Computed values

| compound | symmetry | system | functional | result |
|---|---|---|---|---|
| ScLa$_3$Ge$_3$ | P-6m2 | - | SevenNet-l3i5 (machine-learned potential) | atomic volume 28.2 Å3/atom |
| Hg$_3$MgGe$_2$Se$_8$ | C2 | ε$_{biax}$ = -0.8% in the (001) plane | DFT (PBE) | strain-induced change in total energy 0.790 meV per atom; mean in-plane normal stress in the tension-positive convention -0.515 GPa |